Simulation summary

Formula & Space group & Case & Functional & Result \\
\hline
intermetallic LiCdPtSn & F-43m & (1 1 0) surface plane, 4.6 Å film & WC & workfunction 4.16 eV \\
indium aluminum antimonide In2AlSb3 & I-4m2 & - & PBEsol & cell length a 4.522 Å; lattice parameter c 19.12 Å; ρ 5.283 g/cm³; mean nearest-neighbour distance 2.746 Å; minimum nearest-neighbour distance 2.689 Å \\